When the bixbyite-phase In$_2$O$_3$ (111) surface after fluorination (3.4 × 10¹⁴ bridging F atoms/cm²) is calculated with HSE06 ΔSCF on r2SCAN+rVV10 geometries (remark: its lab check passed, but had no case like this; its calibration, in a metal, may not carry over), the In 3d5/2 binding energy (interior line, about 4 Å deep, referenced to the vacuum level, calibrated to one measured line) is 449.83 eV.